{"formula": "TlAlK2I6", "sg": "R3", "xc": "DFT (LDA)", "remark": "doubtful", "hole mass (harmonic mean over directions) [m_e]": 1.343}
{"formula": "Ag7Pd", "sg": "Fm-3m", "xc": "DFT-PBEsol", "bulk modulus [GPa]": 129}